Computed values

CoTa3S6 [P6322] was studied in r²SCAN+rVV10, where its heat of formation equals -1.19 eV per atom.

CuPt-ordered Ga2AsP [R3m] was studied in r²SCAN+rVV10, where its heat of formation equals -0.47 eV per atom.

Cu2In2SeS3 [C2] was studied in r²SCAN+rVV10, where its heat of formation equals -0.61 eV per atom.

Within DFT-r2SCAN, Ti3GeO8 [Amm2] is found to have a heat of formation of -2.92 eV per atom.

Within DFT-HSE06, RbZn4P3 [R-3m] is found to have a heat of formation of -0.38 eV per atom.

YMoB4 [Pbam] was studied in DFT-HSE06, where its heat of formation equals -0.69 eV per atom.

Within DFT-r2SCAN, Li2LaTa2O7 [I4/mmm] is found to have a heat of formation of -3.04 eV per atom.

Within DFT-r2SCAN, Au5Cd8 [I-43m] is found to have a heat of formation of -0.16 eV per atom.

Within DFT-r2SCAN, Ti3In2 [P4/m] is found to have a heat of formation of -0.23 eV per atom.

Within DFT-r2SCAN, SrIrO4 [C2/c] is found to have a heat of formation of -1.61 eV per atom.

Within r²SCAN+rVV10, Ba3ZnO4 [Pnma] is found to have a heat of formation of -2.52 eV per atom.

BaCu(CO3)F2 [Pbcm] was studied in r²SCAN+U+rVV10, where its heat of formation equals -2.40 eV per atom.

Within DFT-r2SCAN, Fe3Ir5 [Cmmm] is found to have a heat of formation of -0.12 eV per atom.

Ba2CoGe2O7 [P-42_1m] was studied in r²SCAN+U, where its heat of formation equals -2.38 eV per atom.

Within r²SCAN+D4, CdSiN2 [Pna21] is found to have a heat of formation of -0.79 eV per atom.

Within r²SCAN+rVV10, SrBi2O(BO3)2 [P6_3/m] is found to have a heat of formation of -2.30 eV per atom.

Within DFT-r2SCAN, SrBi2Te4 [R-3m] is found to have a heat of formation of -0.74 eV per atom.

SrLaFeO4 [I4mm] was studied in DFT-HSE06, where its heat of formation equals -2.75 eV per atom.

Within DFT-r2SCAN, SrMg5Al2 [Immm] is found to have a heat of formation of -0.09 eV per atom.

Within HSE06+D3, P4O8 [C2/c] is found to have a heat of formation of -1.87 eV per atom.

Within r²SCAN+rVV10, ZnTe is found to have a heat of formation of -0.53 eV per atom. When ZnTe (F-43m) is measured, the formation enthalpy is -119.2 kJ/mol (zincblende, 298 K).

Within DFT-r2SCAN, YAu8Al4 [I4/mmm] is found to have a heat of formation of -0.50 eV per atom.

Within rev-vdW-DF2, β-TaON is found to have a heat of formation of -2.10 eV per atom.

Th3Bi2As [P-3m1] was studied in r²SCAN+rVV10, where its heat of formation equals -1.03 eV per atom.